Computed values

When interstitial H in Ti2TaCN2 [I4/mmm] is calculated with r²SCAN, the binding energy (BE) of one additional H atom is -2.27 eV, the effective volume of one added hydrogen atom is 3.9 Å3 and the net cell magnetic moment change ΔM for one added H atom is 0.00 μ_B.
We ran r²SCAN on interstitial H (Hᵢ) in Y₅Pd₂Au [P4/ncc] and found that its binding energy (BE) of one additional H atom is 1.21 eV, its effective volume of one added hydrogen atom is 0.0 Å3 and its net cell magnetic moment change ΔM for one added H atom is -0.94 μ_B.